{"formula": "bare Cu(111) slab", "case": "surface Cu atom (bonded to 9 Cu, and to F of the adsorbate; level with the adsorbate-free surface's top heavy atom; one of 3 alike) beside reacted FNO (split into F (on Cu) and NO (on Cu)), coverage 1.14 per nm²", "xc": "r2SCAN ΔSCF on r2SCAN+rVV10 geometries", "remark": "its lab check passed, but had no case like this; other products may be lower", "core-level Cu 2p3/2 binding energy (from the Fermi level, calibrated to one measured line) [eV]": 932.36, "core-level Cu 2p3/2 binding-energy shift (relative to the substrate's own line) [eV]": -0.45, "initial-state part of the Cu 2p3/2 shift (relative to the substrate's own line) [eV]": -0.51, "final-state (screening) part of the Cu 2p3/2 shift (relative to the substrate's own line) [eV]": 0.06}